Formula	Space group	Method	Result	experimental value
MgCdTe2	I-42d	DFT (PBE)	lowest Γ-point phonon frequency excluding acoustic modes (imaginary reported as negative) 41.64 1/cm; average electronic part of the relative permittivity 6.818	-
B1 GaN	-	LDA (VWN)	calculated direct gap E_g,dir 2.841 eV	GaN (wurtzite, P63mc): band gap = 3.45 eV (298 K)